Computed values

Cs2S3 (Cmc2_1, #36), (100) facet, 3.9 Å thick film by DFT-PBE => surface energy per unit area 0.18 J/m²
AuTlSe2 (I-4m2, #119) by PET-OMAD-S (machine-learned potential) => ΔEf 0.02 eV atom⁻¹
TaNb5N6 (P-62m, #189) by DFT-r2SCAN => cell volume per atom 10.7 Å3/atom
α-quartz SiO2, (0001) facet, 5.5 Å thick film by PBE+D3(BJ) (remark: doubtful: it includes the strain energy of another functional's geometry) => surface energy per unit area 2.36 J/m² [measured: SiO2 (quartz, P3121): mean surface energy 0.78 J/m² (powder)]
Nb3CN2 (P-6m2, #187), N_C^× center, cell size N_atoms = 24 by DFT-PBEsol => density of states within about 0.4 eV of the Fermi energy 0.344 states/eV per atom
SrY2B2O7 (R32, #155) by DFT-PBEsol => ΔEf -3.01 eV atom⁻¹
Ge5Si (P2_1, #4), v_Ge^× center (site 2 of 4), 24-atom host supercell, Ge-rich regime by MS2 (remark: doubtful: it includes the strain energy of another functional's geometry) => defect formation energy 3.08 eV
HfZrSi2O8 (Cm, #8), vanadium at the Si position (site 2 of 2), V doping level: 25% by DFT-HSE06 (remark: doubtful) => theoretical maximum bandgap in the neighbourhood of the Fermi energy 3.310 eV